SevenNet-l3i5 (machine-learned potential) gives In2GaAlN4 in Cm a formation energy of -0.40 eV/atom.
PBEsol gives trigonal Ge5Si2C in P3m1 (+1.5% uniaxial strain parallel to [11-20]) an energy relative to the unstrained structure of 1.700 meV/atom and a tension-positive uniaxial stress of 1.950 GPa.
PBEsol predicts that orthorhombic AlNbO4 in Pbcn has a computed E_g of 2.75 eV.
PBE+D3(BJ) predicts that α-Bi2SeO5 ((001) in-plane biaxial strain of +0.8%) has a computed E_g of 2.88 eV.